Computed values

compound; system; theory; remark; result
amorphous SiO2 with 4.1 OH per nm²; "reaction O-H* + Ru(PhEt)(Et-chd) → O-Ru(PhEt)(Et-chd·H)* (Ru(PhEt)(Et-chd) = (1-ethyl-1,4-cyclohexadiene)(ethylbenzene)ruthenium) at a full inhibitor layer of acetic acid (bound by AcOH + OH* → C2H3O2* + H2O; 3.4 per nm²), less one molecule per cell,, 1.45 nm² cell"; HSE06-D3(BJ)//r2SCAN+rVV10; "not checked against measurements; a spectator ligand has slipped on or left its metal; an unconfirmed saddle; crowded by its periodic images; one patch of a glass that a learned potential made; the slab has a lower form"; E_a from the adsorbed state 1.86 eV
H-terminated Si(001)-(2×1) except at the reaction site; "reaction Si2H5* → SiH* + SiH4(g) (elimination from an adsorbed fragment; the group's SiH3 leaves with one of its own H atoms) at the two atoms of one dimer (Si-Si2H5 and Si-H), cell cross-section 2.36 nm² parallel to the surface"; r2SCAN+rVV10; not checked against measurements; "forward activation energy 1.88 eV; reverse activation energy from the adsorbed products 0.05 eV; maximum uphill energy along the full pathway through desorption, from any state to any later one 2.06 eV"